Task: estimate the r²SCAN with HSE06 band edges result for Hf on Zn's site in zinc-blende ZnS [F-43m] (remark: spin-orbit coupling matters here, and is left out; less sure for a partly filled d or f shell; the host's gap may be too narrow).
Answer: double donor level (2+/+) above Ev 2.16 eV, double donor level (2+/+) below Ec 1.22 eV, donor level (+/0) above Ev 3.01 eV and donor level (+/0) below Ec 0.37 eV

Q: What does harmonic transition-state theory on RPBE//rev-vdW-DF2 give for the reaction HCOOH* → HCOO* + H* on Ru(10-15) precovered with 1.2 dmbd per nm² (1.69 nm² cell, dmbd: 2,3-dimethylbutadiene)?
A: The 300 °C reverse rate constant per site at unit coverages, log10(k/s⁻¹) is -0.6.

Task: estimate the HISS result for Si on C's site near the interface of SiO2 on the polar faces of 4H-SiC (model 3) (5.8 Å into the 4H-SiC from interface 2, the C face, (000-1), of 4H-SiC against SiO2, at a site bonded to 4 Si) (remark: one site in one model; shallow levels aren't counted).
Answer: stable charge state in the p-type limit (EF at the top of the 4H-SiC valence band) 1 e and lowest-formation-energy charge state at the 4H-SiC conduction band minimum 0.00 e

Q: What does ωB97M-V/SMD//B3LYP-D4 give for the aqueous cleavage of the Si-B bond of Si(OH)3-BH3⁻ (a cluster model of boron-doped silicon) by F⁻ (3 further explicit waters, etchant at 1 mol/L, dissociative path) (remark: this method missed its lab check; the change with temperature is unreliable; continuum solvation is poor at so high a charge)?
A: The ΔG‡(80 °C, largest rise from reactants or any earlier minimum) is 165.8 kJ/mol and the log₁₀(k_TST/s⁻¹) per bond (80 °C, [etchant] = 1 M) is -11.7.